Simulation summary

RaCoF4 (P21) / r2SCAN+U / formation energy relative to the convex hull 0.0 meV atom⁻¹ / volumetric mass density 6.45 g/cm^3 / formation energy per atom including spin-orbit coupling -3.247 eV atom⁻¹